1. OC(O)CC(O)O on the (111) surface of platinum: rev-vdW-DF2 Bader charge on the adsorbate (net) -0.90 e, ΔΦ (after minus before adsorption) at one adsorbate per 1.29 nm² 1.10 eV, largest harmonic frequency of the adsorbed species 1657 cm⁻¹
2. B$_{2}$H$_{6}$ adsorbed on the clean β-Si$_{3}$N$_{4}$(0001) surface, associative (non-dissociative) adsorption at 0.67 nm⁻²: r2SCAN+rVV10 (remark: the surface is metastable, as it has a lower form; at best metastable, as a reacted form is lower in r2SCAN+rVV10) Bader charge on the adsorbate (net, positive for electron loss) 0.00 e, vacuum energy level shift on adsorption -0.43 eV
3. SiHCl3 adsorbed on Si-terminated PtSi(011) (axes b < a < c) precovered with 5.1 F per nm², 1.58 nm² cell: rev-vdW-DF2 Bader charge on the adsorbate (net) 0.03 e, work-function difference between the surface with and without the adsorbate -0.20 eV, largest harmonic frequency of the adsorbed species 2245 cm⁻¹
4. atomic H adsorbed on Ru/Si-terminated CsCl-type RuSi(110) precovered with 3.1 PF3 per nm², 0.97 nm² cell: rev-vdW-DF2 Bader charge on the adsorbate (net) -0.17 e, work-function difference between the surface with and without the adsorbate 0.07 eV, largest harmonic frequency of the adsorbed species 1861 cm⁻¹
5. C* on Ir(211) with 3.7 pre-adsorbed CHC* per nm², slab cell with a surface area of 1.09 nm²: rev-vdW-DF2 (remark: the search may have missed a lower arrangement of the layer) Bader charge on the adsorbate (net) -0.49 e, work-function difference between the surface with and without the adsorbate 0.03 eV, largest harmonic frequency of the adsorbed species 624 cm⁻¹
6. SiMe3(NHSiMe3) adsorbed on bare rutile TiO2(110), associative (non-dissociative) adsorption at 0.87 nm⁻²: r2SCAN+rVV10 Bader charge on the adsorbate (net, positive for electron loss) 0.13 e, vacuum energy level shift on adsorption -1.03 eV
7. further Zn atom added to Rh(111) with an existing Zn coverage of 15.9 atoms nm⁻², slab cell with a surface area of 1.01 nm²: rev-vdW-DF2 Bader charge on the adsorbate (net) 0.04 e, work-function difference between the surface with and without the adsorbate -0.25 eV, largest harmonic frequency of the adsorbed species 92 cm⁻¹
8. Si2H6 adsorbed on Si-terminated IrSi(011) (axes b < a < c) precovered with 2.5 CH2CHCH2 per nm², slab cell with a surface area of 1.57 nm²: rev-vdW-DF2 (remark: it may split as it lands) Bader charge on the adsorbate (net) 0.00 e, work-function difference between the surface with and without the adsorbate 0.05 eV, largest harmonic frequency of the adsorbed species 2163 cm⁻¹
9. Si$_{3}$H$_{8}$ adsorbate on delta-Ni$_{2}$Si(100) indexed with b < a < c, Ni termination, precovered with Si at 13.4 nm⁻², slab cell with a surface area of 1.05 nm²: rev-vdW-DF2 Bader charge on the adsorbate (net) -0.05 e, work-function difference between the surface with and without the adsorbate -0.13 eV, largest harmonic frequency of the adsorbed species 2158 cm⁻¹
10. MoOCl$_{4}$ adsorbed on the Mo(321) surface precovered with 7.2 × 10^14 Cl atoms/cm², slab cell with a surface area of 1.11 nm²: rev-vdW-DF2 (remark: an adsorbed state may be short-lived; it may split as it lands) Bader charge on the adsorbate (net) -1.90 e, work-function difference between the surface with and without the adsorbate 0.38 eV, largest harmonic frequency of the adsorbed species 636 cm⁻¹
11. aniline inhibitor adsorbed on uncovered Ru(10$\bar{1}$0), associative (non-dissociative) adsorption at 1.09 nm⁻²: r2SCAN+rVV10 Bader charge on the adsorbate (net, positive for electron loss) -0.43 e, ΔΦ$_{ads}$ -1.39 eV
12. WCl6 adsorbed on Si-terminated tetragonal WSi2(112) precovered with 3.2 N(CH3)2 per nm², 1.24 nm² cell: rev-vdW-DF2 (remark: it may split as it lands) Bader charge on the adsorbate (net) -1.34 e, work-function difference between the surface with and without the adsorbate 1.26 eV, largest harmonic frequency of the adsorbed species 366 cm⁻¹